First-principles data

Within r2SCAN-D4//ωB97X-D3(BJ), gaseous Nb(OMe)3⁻ (doublet, anion of: trimethoxoniobium) is found to have an electronic energy of the S = 3/2 state relative to the S = 1/2 state of 0.06 eV. gaseous Ta(NMe2)3⁻ (doublet, anion of: tris(dimethylamido)tantalum) was studied in B2GP-PLYP-D3(BJ)//ωB97X-D3(BJ) (remark: spin-contaminated; an electronic state is unsure; the ion is at best metastable), where its electronic energy of the S = 3/2 state relative to the S = 1/2 state equals 0.28 eV. Within PBE0-D3(BJ)//ωB97X-D3(BJ), gaseous RhCl(NH2) (name: amidochlororhodium) (remark: a ground state's spin is unsure) is found to have an electronic energy of the S = 3/2 state relative to the S = 1/2 state of -0.04 eV. Within PBE0-D3(BJ)//ωB97X-D3(BJ), gaseous WF3Cl⁻ (doublet, anion of: chlorotrifluorotungsten) is found to have an electronic energy of the S = 3/2 state relative to the S = 1/2 state of -0.01 eV. Within PBE0-D3(BJ)//ωB97X-D3(BJ), gaseous Rh(hfac)⁻ (doublet, anion of: (hexafluoroacetylacetonato)rhodium) is found to have an electronic energy of the S = 3/2 state relative to the S = 1/2 state of 0.44 eV. gaseous RhCl2(NH2)⁺ (doublet, cation of: amidodichlororhodium) was studied in PBE0-D3(BJ)//ωB97X-D3(BJ), where its electronic energy of the S = 3/2 state relative to the S = 1/2 state equals 0.33 eV. Within r2SCAN-D4//ωB97X-D3(BJ), gaseous Fe(CO)2⁻ (doublet, anion of: dicarbonyliron) (remark: the quartet is spin-contaminated, so the true gap may differ much; a ground state's spin is unsure) is found to have an electronic energy of the S = 3/2 state relative to the S = 1/2 state of -0.31 eV. Within r2SCAN-D4//ωB97X-D3(BJ), gaseous RhO3 (name: rhodium trioxide) is found to have an electronic energy of the S = 3/2 state relative to the S = 1/2 state of 0.46 eV. Within r2SCAN-D4//ωB97X-D3(BJ), gaseous TiCl(OH)⁻ (doublet, anion of: chloro(hydroxo)titanium) is found to have an electronic energy of the S = 3/2 state relative to the S = 1/2 state of 0.04 eV. gaseous RuOI2⁻ (doublet, anion of: diiodooxoruthenium) was studied in B2GP-PLYP-D3(BJ)//ωB97X-D3(BJ), where its electronic energy of the S = 3/2 state relative to the S = 1/2 state equals 0.33 eV. gaseous MoO(OMe)2⁻ (doublet, anion of: dimethoxooxomolybdenum) was studied in PBE0-D3(BJ)//ωB97X-D3(BJ), where its electronic energy of the S = 3/2 state relative to the S = 1/2 state equals 0.19 eV. Within r2SCAN-D4//ωB97X-D3(BJ), gaseous PdF4⁺ (doublet, in loosely held pieces, cation of: palladium tetrafluoride) (remark: a ground state's spin is unsure) is found to have an electronic energy of the S = 3/2 state relative to the S = 1/2 state of -1.64 eV.